## nitrided SiO2 layer on the basal faces of 4H-SiC, O atom (bonded to 2 Si at 1.58 to 1.69 Å with an angle of 145°; 2.2 Å from the defect's centre; 0.9 Å into the amorphous SiO2 from the interface at the C face (000-1) of 4H-SiC) at interstitial H (charge -1; 0.2 Å into the amorphous SiO2 from the interface at the C face (000-1) of 4H-SiC) in a stack
DFT-HSE06 results
remark: one small model of the interface; atoms move off their sites
ground-state IAO charge of O: -0.93 e

## monoclinic HfO2(001) slab supported on non-crystalline SiO2, O atom (bonded to 4 Hf at 2.09 to 2.26 Å; 2.1 Å from the defect's centre; 5.2 Å into the monoclinic HfO2 from the interface) at interstitial H (charge -1; 4.5 Å into the monoclinic HfO2 from the interface) in a stack
DFT-HSE06 results
remark: one small model of the interface
ground-state IAO charge of O: -0.77 e

## amorphous Al2O3 on an amorphous InGaZnO4 substrate, O atom (bonded to 2 Ga at 1.82 Å and 1 Zn at 1.92 Å; 3.0 Å from the defect's centre; 2.5 Å into the amorphous InGaZnO4 from the interface) at an O vacancy with added S (charge 0; 2.6 Å into the amorphous InGaZnO4 from the interface) in a stack
DFT-HSE06 results
remark: one small model of the interface
ground-state IAO charge of O: -0.90 e

## SiO2-capped Si0.75Ge0.25(110) pseudomorphically strained to silicon, O atom (bonded to 2 Si at 1.64 Å with an angle of 123°; 2.7 Å from the defect's centre; 3.6 Å into the amorphous SiO2 from the interface) at a Si dangling bond (backed by three O) with added OH (charge 0; 4.5 Å into the amorphous SiO2 from the interface) in a stack
DFT-HSE06 results
remark: one small model of the interface
ground-state IAO charge of O: -0.91 e

## nitrided SiO2 film on the Si(001) substrate, added O atom (bonded to 1 H at 0.96 Å and 1 Si at 1.69 Å with an angle of 110°; 0.9 Å into the Si from the interface) at a regular Si-Si bond with added H and OH (charge 0; 1.0 Å into the Si from the interface) in a stack
DFT-HSE06 results
remark: one small model of the interface
ground-state IAO charge of O: -0.82 e

## amorphous HfO2 on monolayer MoS2, O atom (bonded to 3 Hf at 2.03 to 2.19 Å; 4.4 Å from the defect's centre; 6.6 Å into the amorphous HfO2 from the interface) at an O vacancy (charge +2; 5.1 Å into the amorphous HfO2 from the interface) in a stack
HSE06 on HSE06+D3(BJ) geometries results
remark: one small model of the interface; includes a wider rearrangement of the stack
ground-state IAO charge of O: -0.78 e

## Al2O3 on indium-terminated (001) InP, O atom (bonded to 2 Al at 1.76 Å and 1 In at 2.15 Å; 4.3 Å from the defect's centre; 1.3 Å into the amorphous Al2O3 from the interface) at an In dangling bond (backed by two P and one O) (charge 0; spin moment 1 μB; 0.4 Å into the InP from the interface) in a stack
DFT-HSE06 results
remark: one small model of the interface
ground-state IAO charge of O: -0.89 e